DFT results

According to DFT (r2SCAN), an O atom (bonded to 1 Ga and 2 Zn; 3.78 Å from the defect) at interstitial H (charge -1; as a hydroxyl; nearest metals Zn at 2.6 Å, Zn at 2.7 Å, In at 2.7 Å, Ga at 3.1 Å and Ga at 3.3 Å) in non-crystalline InGaZnO₄ (remark: not checked against measurements; a learned potential made the glass; metals trap two of the electrons, and in HSE06 such forms are almost never as stable as charge +1; includes a lasting rearrangement of the glass; without the cell's charged background, about 0.2 eV higher per unit of positive charge; with the core hole its sign may differ) has an O 1s XPS binding energy shift (initial-state approximation) referenced to the mean of all O sites in the defect-free film of -0.21 eV and a ΔE_B(O 1s, initial state) with respect to the same site in the defect-free cell of 0.06 eV.